First-principles data

Within r2SCAN with semicore states, an O atom (bonded to 1 Ga and 2 Zn at 1.85 to 1.99 Å) in amorphous InGaZnO4 of low density (5.24 g/cm³) (defect-free, quenched sample 3) (remark: such values missed their lab check; a learned potential made the glass) is found to have an oxygen-17 quadrupolar coupling C_Q of 5.04 MHz.